Simulation summary

We ran r2SCAN on BaSrZr$_2$O$_6$ in P4/mmm (ε$_{biax}$ = +2.4% in the (001) plane) and found that its effective mass of electrons is 0.53 m_e.